CCSD(T)//ωB97X-D3(BJ) run on the gas-phase protolysis TaBr2I3 + HI → TaBrI4 + HBr (remark: the same calculation in ωB97M-V missed its lab check on activation energies; its basis overbinds saddles with such heavy atoms, so the barrier is probably too low) finished: activation enthalpy ΔH‡ at 298 K for the singlet pathway from isolated reactants = 19.1 kJ mol⁻¹
PW6B95-D3(BJ)//ωB97X-D3(BJ) run on the gas-phase abstraction Pt(CH3)2(cod) + O → Pt(CH2)(CH3)(cod) + OH, cod: 1,5-cyclooctadiene (remark: the same calculation in ωB97M-V missed its lab check on activation energies) finished: transition-state enthalpy relative to the separated reactants at 298 K for the triplet pathway = -16.8 kJ mol⁻¹